PBEsol on HSE06 geometries predicts that a Fe-for-Ga substitution adjacent to a P-for-N substitution (Fe_{Ga}–P_{N}) in gallium nitride (GaN) (charge -1, spin 2, about Cs symmetry, nucleus: Ga with 4 N at 1.91 to 1.96 Å, 3.14 Å from the atom with the most spin, mean of 2 alike) (remark: the isotropic part lacks core polarization) has an isotropic hf interaction constant a of ⁶⁹Ga of 19.7 MHz and an anisotropic part (A∥ − a_iso)/2 of the ⁶⁹Ga hyperfine interaction of 0.96 MHz.
PBEsol on HSE06 geometries predicts that a Hf-for-Ga substitution adjacent to a vacant Ga site (Hf_{Ga}–Va_{Ga}) in beta-Ga₂O₃ (charge 0, spin 1, on the Ga site with 4 O at a mean 1.84 Å and the Ga site with 4 O at a mean 1.84 Å, about C2h symmetry, nucleus: Ga with 6 O at 1.92 to 2.08 Å, 1.98 Å from the atom with the most spin, mean of 4 alike) (remark: the isotropic part lacks core polarization) has an isotropic hf interaction constant a of ⁶⁹Ga of -46.7 MHz and an anisotropic part (A∥ − a_iso)/2 of the ⁶⁹Ga hyperfine interaction of -0.17 MHz.